ZnHg4Se2Te3 (I-4m2, No. 119) / HISS / theoretical lowest direct band-gap energy E_dir 0.500 eV / harmonic average of the effective mass of holes over crystal directions 0.102 m0
Ba2SSe (R-3m, No. 166), -2.4% uniaxial strain along [0001] / r²SCAN / theoretical lowest direct band-gap energy E_dir 2.589 eV
C (Fd-3m, No. 227) / DD-r2SCANH / theoretical lowest direct band-gap energy E_dir 7.165 eV; vs measured: smallest direct gap 7.02 eV (diamond, single crystal, 295 K, reflectance)
RbLi2TeF (P4/mmm, No. 123) / DD-r2SCANH / theoretical lowest direct band-gap energy E_dir 3.338 eV